PET-OMat-S (machine-learned potential) predicts that tetragonal LaPdGeN in P4/nmm, #129 has a volume of 17.8 Å³/atom. r2SCAN gives Au3Ag2 in P4/m a volume of 17.4 Å³/atom. r2SCAN gives the tetragonal Sr$_{4}$AuGa(110) surface in P4/mmm, #123 (8.2 Å film) a mean distance to the nearest neighbour of 3.275 Å, a distance between the film's outermost nuclei of 5.592 Å and a shortest distance between two atoms of 3.150 Å. optPBE-vdW gives orthorhombic SnSeCNF in Pnma, #62 (remark: doubtful) a hole mass (harmonic mean over directions) of 1.362 m_e. PBEsol predicts that Cu-site Fe in tetragonal SrCuO$_{2}$ (1 in 8) has a substitution energy of -1.33 eV. HSE06 predicts that a (10-10)-cut slab of Sc$_{3}$Ru$_{2}$Ir (about 8 Å thick ({211} on the underlying cubic axes), with Rh for the outermost Ir) has a density of states within about 0.2 eV of the Fermi level of 0.357 states/eV per atom. HSE12 gives the tetragonal Ti$_{2}$Rh$_{3}$(001) surface in I4/mmm, #139 (22.4 Å film) a density of states within about 0.2 eV of the Fermi level of 0.387 states/eV per atom. PBEsol gives rhombohedral Sn$_{2}$Si$_{7}$C in R3m, #160 an elastic Debye temperature of 442.4 K. HSE06 gives a (110)-cut slab of HfPtNiIn (about 9 Å thick, with Sn for the outermost In) a computed band gap of 0.00 eV. BEEF-vdW predicts that the rhombohedral Y$_{4}$Ag$_{2}$InGa(11-20) surface in R-3m, #166 (12.8 Å film) has a density of states within about 0.2 eV of the Fermi level of 0.878 states/eV per atom. EAM (force field) predicts that the orthorhombic MgAuAg$_{3}$(010) surface in Cmcm, #63 (10.4 Å film) has a surface energy of 0.98 J/m2. mBEEF gives the tetragonal Ir$_{2}$Ni(101) surface in I4/mmm, #139 (10.4 Å film) a work function of 5.06 eV. MGGAC predicts that a neutral native Sb interstitial in monoclinic Ga$_{4}$BAs$_{3}$Sb$_{2}$ in Cm, #8 (30-atom cell) has a computed widest gap near the Fermi level of 0.467 eV and a computed gap between filled and empty levels of 0.000 eV. optB88-vdW gives Hf substituting for Sc in Sc2PBi in R-3m (1 in 14) (remark: doubtful: it includes the strain energy of another functional's geometry) a substitution energy of 0.75 eV. HSE06 gives the hexagonal PdNiGe(10-10) surface in P-62m, #189 (21.5 Å film) a density of states within about 0.2 eV of the Fermi level of 0.216 states/eV per atom. r2SCAN gives Ni-site Pt (next to 3 Sb) in hexagonal La$_{2}$Ni$_{2}$SbP in P-6m2, #187 (1 in 8) a substitution energy of -0.75 eV. r2SCAN predicts that LaCN2F in Cmcm has a computed smallest direct gap of 3.125 eV. PBEsol gives Cr-site Ta in MoSi2-type Cr$_{2}$Al (1 in 18) a density of states within about 0.4 eV of the Fermi level of 0.784 states/eV per atom. HSE06 gives the cubic PdIn(001) surface in P2$_{1}$3, #198 (7.8 Å film) a work function of 4.35 eV. r2SCAN gives N-site Br in marcasite-type RuN$_{2}$ (1 in 16) a substitution energy of 2.70 eV. PBEsol predicts that a neutral Y monovacancy (next to 8 Co, 4 P and 4 Si) in tetragonal Y$_{2}$Co$_{4}$Si$_{3}$P in P4mm, #99 (40-atom cell) has a density of states within about 0.4 eV of the Fermi level of 0.652 states/eV per atom. r2SCAN+D3(BJ)-ATM predicts that the (0001) surface of Mg3YSc3 in P63/m (7.8 Å film) has a density of states within about 0.2 eV of the Fermi level of 1.687 states/eV per atom. PBEsol+SOC gives the tetragonal FeCo$_{4}$Al$_{5}$(110) surface in P4/mmm, #123 (4.0 Å film) a density of states within about 0.2 eV of the Fermi level of 1.246 states/eV per atom, a largest spin moment on one atom of 2.150 μB and a largest orbital moment on one atom, in size of 0.056 μB. HSE06 predicts that a neutral Ge monovacancy (site 3 of 3) in monoclinic SnGe$_{5}$Te$_{6}$ in Pm, #6 (24-atom cell, from the pure elements) (remark: doubtful: it includes the strain energy of another functional's geometry) has a defect formation energy of 0.62 eV.